Calculated properties

r2SCAN with HSE06 band edges run on rhombohedral Ag₃NSeO₃ [R3c, No. 161], missing silver atom, in equilibrium with the competing phases the host would decompose into finished: E_form (E_F at midgap) = -0.07 eV